{"formula": "amorphous Ga-Zn oxide (Ga:Zn = 1:5)", "case": "Zn atom (bonded to 4 O at 1.91 to 2.12 Å), defect-free, quenched sample 4", "xc": "r2SCAN with semicore states", "remark": "such values missed their lab check; a learned potential made the glass", "⁶⁷Zn quadrupole coupling constant (C_Q) [MHz]": 24.6}
{"formula": "amorphous In-Zn oxide (In:Zn = 1:2)", "case": "Zn atom (bonded to 4 O; 2.62 Å from the defect) at interstitial H (charge -1; as a hydroxyl; nearest metals Zn at 2.5 Å, Zn at 2.6 Å, Zn at 2.6 Å, In at 2.7 Å and In at 2.7 Å)", "xc": "HSE06 on r2SCAN geometries", "remark": "such values missed their lab check; a learned potential made the glass; it may ionize in a larger cell; metals trap two of the electrons, and in HSE06 such forms are almost never as stable as charge +1; includes a lasting rearrangement of the glass", "⁶⁷Zn quadrupole coupling constant (C_Q) [MHz]": 19.1}